monoclinic BaZnIn [C2/m] by r2SCAN -> computed E_gap 0.00 eV
HgIn4Sb4S [R3m] by r2SCAN -> lowest zone-centre optic mode frequency (negative when imaginary) 10.64 cm^-1